DFT results

* Mn$_3$SbTe$_3$ (P6$_3$/m, #176), temperature: 300 K: r2SCAN+rVV10 median group velocity of heat-carrying phonons along the direction of highest thermal conductivity 1.1 km s⁻¹, median τ$_{ph}$ (heat carriers, highest-κ direction) 9.0 ps
* ekanite (Ca$_2$ThSi$_8$O$_{20}$): r2SCAN c$_v$ at 298 K 0.581 J/(g K)
* Sb$_2$SeS$_2$ (R-3m, #166): r2SCAN+rVV10 and r2SCAN strongest IR peak position 59 cm⁻¹, integrated IR intensity (strongest peak) 4505 km/mol, ΣI_IR 5751 km/mol, highest infrared-active longitudinal optical mode frequency 258 cm⁻¹
* chalcopyrite zinc germanium nitride, p-type carriers: HSE06 + SOC thermoelectric power at 300 K and a carrier density of 1e+18 cm⁻³ 530 μV K⁻¹, thermoelectric power at 300 K and a carrier density of 1e+19 cm⁻³ 340 μV K⁻¹, thermoelectric power at 300 K and a carrier density of 1e+20 cm⁻³ 188 μV K⁻¹, thermoelectric power at 300 K and a carrier density of 1e+21 cm⁻³ 88 μV K⁻¹